Calculated properties

Calculations on MgNi₂Sb in Fm3̄m, cubic with DFT (r2SCAN) yield a mass density of 7.67 g/cc, an energy relative to the most stable decomposition products of 127 meV atom⁻¹, a cohesion energy of 3.59 eV atom⁻¹ and a DOS at the Fermi level of 0.39 per eV per atom.

With DFT (r2SCAN), we obtain for Sc5HfN6 in C2/m a mass density of 5.93 g/cc, an energy relative to the most stable decomposition products of -12 meV atom⁻¹, a cohesion energy of 6.80 eV atom⁻¹ and a DOS at the Fermi level of 0.13 per eV per atom.

Calculations on clinoenstatite (MgSiO₃) with DFT (r2SCAN) yield a mass density of 3.22 g/cc, an energy relative to the most stable decomposition products of -7 meV atom⁻¹ and a cohesion energy of 6.04 eV atom⁻¹. In experiments on MgSiO3 (P21/c), the density is 3.2 g/cm³ (clinoenstatite).

With r²SCAN+rVV10, we obtain for Pb₄InTe₅ in I4/mmm, tetragonal a mass density of 7.87 g/cc, an energy relative to the most stable decomposition products of 27 meV atom⁻¹, a cohesion energy of 3.21 eV atom⁻¹ and a DOS at the Fermi level of 0.13 per eV per atom.

Calculations on Zn₂TeO₅ in C2/c, monoclinic with DFT (r2SCAN) yield a mass density of 6.29 g/cc, an energy relative to the most stable decomposition products of 20 meV atom⁻¹ and a cohesion energy of 3.80 eV atom⁻¹.

Calculations on Sc₃SnB in Pm3̄m, cubic with DFT (r2SCAN) yield a mass density of 4.37 g/cc, an energy relative to the most stable decomposition products of -12 meV atom⁻¹, a cohesion energy of 4.98 eV atom⁻¹ and a DOS at the Fermi level of 0.24 per eV per atom.

With DFT (r2SCAN), we obtain for CaV₂O₅ in Pmmn, orthorhombic a mass density of 3.70 g/cc, an energy relative to the most stable decomposition products of -14 meV atom⁻¹ and a cohesion energy of 6.11 eV atom⁻¹.

With DFT (r2SCAN), we obtain for YGa₆ in P4/nbm, tetragonal a mass density of 6.38 g/cc, an energy relative to the most stable decomposition products of -7 meV atom⁻¹, a cohesion energy of 3.37 eV atom⁻¹ and a DOS at the Fermi level of 0.14 per eV per atom.